First-principles data

compound; case; method; remark; s-channel spin population in the atom's projector augmented-wave sphere [electrons]; p component of the local spin magnetization in the PAW sphere [electrons]; spin-up minus spin-down d occupation in the atom's PAW sphere [electrons]
InGaZnO₄ in a low-density amorphous state at 5.53 g/cm³; "In atom (neighbours O at 2.08, 2.10, 2.14 and 2.24 Å; nearest metal In at 3.26 Å; 2.17 Å from the defect) at an O vacancy (charge +1; the missing O was bonded to 2 In and 2 Zn; nearest metals In at 1.9 Å, In at 2.2 Å, Zn at 2.4 Å, Zn at 3.1 Å and Zn at 3.6 Å)"; r2SCAN; "a learned potential made the glass; this form is never the stable one in HSE06"; 0.035; 0.017; 0.002